amorphous Si₃N₄ with surface densities of 4.3 NH₂ and 4.3 NH per nm², reaction N-[C4H8O]* + Ru(EtCp)(dmpd) → N-Ru(EtCp)* + [C4H8O]dmpd* (Ru(EtCp)(dmpd) = (2,4-dimethylpentadienyl)(ethylcyclopentadienyl)ruthenium) at a full inhibitor layer of butanal (bound by butanal → C4H8O*; 0.9 per nm²), 1.16 nm² cell
functional: r2SCAN+rVV10
remark: not checked against measurements; crowded by its periodic images; from a constrained structure, not a true saddle; its edge-sharing tetrahedra may be unusually reactive; one patch of a glass that a learned potential made; the slab has a lower form
Ea from the adsorbed state: 6.51 eV

hydrogen-passivated silicon (001) surface with 2×1 periodicity, reaction H* + H* → H2(g) (recombinative desorption) at the two atoms of one dimer (Si-H and Ge-H), 2.36 nm² cell
functional: HSE06-D3(BJ)//r2SCAN+rVV10
remark: r2SCAN+rVV10 missed its lab check on barriers; a higher saddle may lie on the way; other bonds change too; the surface rearranged as it relaxed
reaction barrier: 2.28 eV
reverse activation barrier measured from the adsorbed final state: 0.53 eV

Si(100)-(2×1), with one F on each dimer atom, etch step (*Si)2(*SiF)SiF + H2O(g) → (*Si)2SiF(OH) + *SiHF (H2O breaking the Si-Si dimer bond), 1.18 nm² cell
functional: rev-vdW-DF2//r2SCAN+rVV10
remark: r2SCAN+rVV10 missed its lab check on barriers
energy barrier from the adsorbed reactants to the transition state: 1.05 eV
transition-state energy relative to the separated reactants: 0.60 eV
activation energy of the reverse reaction: 1.76 eV

amorphous Al₂O₃ with 7.2 OH/nm², reaction OH* + imidazole → N2C3H3* + H2O, 1.11 nm² cell
functional: ωB97M-V//r2SCAN+rVV10
remark: r2SCAN+rVV10 missed its lab check on barriers; one patch of a glass that a learned potential made; other bonds change too; the slab has a lower form
Ea from the adsorbed state: 1.55 eV
transition-state energy relative to the separated reactants: -0.05 eV

amorphous HfO₂ with 6.7 OH/nm², reaction GeH4 → GeH3* + H*, 1.19 nm² cell
functional: optB88-vdW//r2SCAN+rVV10
remark: r2SCAN+rVV10 missed its lab check on barriers; one patch of a glass that a learned potential made
Ea from the adsorbed state: 1.47 eV
transition-state energy relative to the separated reactants: 1.03 eV

amorphous SiO₂ with 4.1 OH/nm², reaction O-H* + SiMe3(NEt2) → O-SiMe3* + HNEt2 (SiMe3(NEt2) = (diethylamino)trimethylsilane), 1.45 nm² cell
functional: rev-vdW-DF2//r2SCAN+rVV10
remark: r2SCAN+rVV10 missed its lab check on barriers; one patch of a glass that a learned potential made; the adsorbed and transition states count from slightly different forms of the surface; the reference surface relaxed to a lower form; the slab has a lower form
Ea from the adsorbed state: 0.39 eV

TiN (100), bare, reaction [C5H7O2]* + Hf(NMe2)4 → NMe2* + [C5H7O2]Hf(NMe2)3* (Hf(NMe2)4 = tetrakis(dimethylamido)hafnium) at a full inhibitor layer of acetylacetone (enol) (bound by Hacac → C5H7O2* + ½ H2; 3.4 per nm²), 1.78 nm² cell
functional: r2SCAN+rVV10
remark: not checked against measurements; from a constrained structure, not a true saddle; its electronic state is in doubt
Ea from the adsorbed state: 3.62 eV

H-covered 4H-SiC(0001) with bilayer steps, reaction SiH2(g) + H* → SiH3* (insertion in a surface bond) at a surface C atom at a step's edge, 2.62 nm² cell
functional: rev-vdW-DF2//r2SCAN+rVV10
remark: not checked against measurements; a barrierless path may exist
activation barrier from the adsorbed state: 0.64 eV
reverse reaction barrier: 2.53 eV
overall barrier height, largest energy difference between any state and a later, higher one: 0.64 eV